- Mg$_9$LaSc$_2$ (C2/m, no. 12): BEEF-vdW average DOS within approximately ±0.4 eV of the Fermi level 0.934 states/eV per atom
- CaScNi2Al4 (Amm2): DFT-HSE06 average DOS within approximately ±0.4 eV of the Fermi level 0.375 states/eV per atom
- SnGe$_{13}$ (P1, no. 1), neutral Ge self-interstitial, calculated in a cell of 28 atoms: r2SCAN+rVV10 average DOS within approximately ±0.4 eV of the Fermi level 0.145 states/eV per atom
- Ba$_2$LaCo$_2$TaO$_8$ (P4/mmm, no. 123), neutral O-site vacancy (next to 2 Co), calculated in a cell of 28 atoms: r2SCAN+rVV10 average DOS within approximately ±0.4 eV of the Fermi level 0.170 states/eV per atom, spin polarization near E$_F$ -61.58 %, cell spin magnetic moment 9.699 μ_B, largest on-site spin moment 2.374 μ_B